Simulation summary

We ran r²SCAN ΔSCF on r²SCAN+rVV10 geometries on a surface Ru atom (bonded to 9 Ru, and to Hf of the adsorbate; level with the adsorbate-free surface's top heavy atom) beside intact adsorbed HfI4 on adsorbate-free Ru(0001) (adsorption density 0.99 nm⁻²) (remark: its lab check passed, but had no case like this; partly dissociated, with a bond stretched by over 18%) and found that its binding energy of the Ru 3d5/2 photoemission line (zero at the Fermi level, calibrated using one measured line) is 279.44 eV, its Ru 3d5/2 core-level shift with respect to the substrate line is -0.55 eV, its initial-state Ru 3d5/2 chemical shift referenced to the substrate signal is -0.60 eV and its ΔBE_final(Ru 3d5/2) vs. substrate peak is 0.05 eV.